Calculated properties

Compound, Symmetry, Theory, E_f [eV per atom]
tetragonal Ba2BiNbO6, P4/mmm, DFT (PBE), -2.3
tetragonal MnFe6Pt2Ni, P4mm, PET-OMat-S (machine-learned potential), 0.0